First-principles data

| formula | space group | case | functional | remark | result |
|---|---|---|---|---|---|
| an adlayer of SiH3 on Si-terminated HfSi(210) (axes b < c < a) | - | 1.07 nm² cell | RPBE//rev-vdW-DF2 | not checked against measurements | mean energy of formation per adsorbate from SiH4(g) and H2(g) at 0.9 per nm² -0.44 eV; mean energy of formation per adsorbate from SiH4(g) and H2(g) at 1.9 per nm² -0.44 eV; mean energy of formation per adsorbate from SiH4(g) and H2(g) at 2.8 per nm² -0.42 eV; mean energy of formation per adsorbate from SiH4(g) and H2(g) at 3.7 per nm² -0.42 eV; mean energy of formation per adsorbate from SiH4(g) and H2(g) at 4.7 per nm² -0.30 eV; mean energy of formation per adsorbate from SiH4(g) and H2(g) at 5.6 per nm² -0.23 eV |
| cubic Cu | Fm-3m | Mn-H pair (Mn on Cu's site and interstitial H), 108-site supercell, pair separation 1.93 Å, 4 common host neighbors, H coordinated by 5 Cu | r2SCAN meta-GGA | not checked against measurements | binding energy (positive for attraction) 0.013 eV |
| Ir_6/AlN(10-10) (clean surface) | - | most favorable stacked or standing-up configuration | r2SCAN+rVV10 | - | minimum Ir-Ir interatomic distance in the cluster 2.39 Å; nearest-neighbour distance to surface N 2.06 Å; Bader charge transfer from the cluster to the support (positive when the cluster loses electrons) -1.15 e; cluster-projected net spin moment, Hirshfeld scheme 3.8 μ_B; cluster–support adhesion energy, E_adh (gas-phase cluster fixed in the adsorbed geometry as reference, positive for binding) 12.02 eV |
| tetragonal SnO | - | interstitial H atom complexed with an interstitial H atom, charge 0, atom: O with 4 Sn at 2.19 to 2.25 Å, 2.3 Å from the defect | r2SCAN ΔSCF | such values missed their lab check | ΔBE(O 1s) vs. defect-free bulk -0.09 eV; initial-state component of the oxygen 1s XPS chemical shift, referenced to the defect-free host -0.07 eV; ΔE_B(O 1s) due to final-state effects (vs. the pristine host) -0.02 eV |